DFT results

| Crystal | Space group | Case | Theory | Result |
|---|---|---|---|---|
| cesium magnesium phosphate | No. 14 | - | r2SCAN | electronic permittivity 2.40; ionic permittivity 4.98; refractive index 1.55; birefringence 0.003; reflectance below the gap 0.046; electronic polarisability 9.08 Å³ per formula unit |
| ScTaSi2O8 | I-4m2, No. 119 | T/K = 300 | r2SCAN | lattice thermal conductivity (a) 15 W/(m K); lattice thermal conductivity (b) 15 W/(m K); lattice thermal conductivity (c) 17 W/(m K) |